DFT results

1. RuSi [Pm-3m], in compression along [100], other stresses relaxed: RPBE (remark: not checked against measurements; in r2SCAN an instability sets in before the peak) ideal strength in compression (first peak of true stress vs. strain) 87.7 GPa, compressive ε_eng at σ_peak 16 %
2. GeTe [R3m, rhombohedral], polar rhombohedral structure, in compression along [10-10], other stresses relaxed: r²SCAN (remark: not checked against measurements; the functionals may not fail in the same way; in r2SCAN an instability sets in before the peak) ideal strength in compression (first peak of true stress vs. strain) 8.82 GPa, compressive ε_eng at σ_peak 21.7 %, ideal strength normalized by Young's modulus 0.136
3. PtAl₂ [Fm3̄m, cubic], fluorite-type structure, in compression along [110], other stresses relaxed: RPBE (remark: not checked against measurements; in r2SCAN an instability sets in before the peak) ideal strength in compression (first peak of true stress vs. strain) 3.44 GPa, compressive ε_eng at σ_peak 6.7 %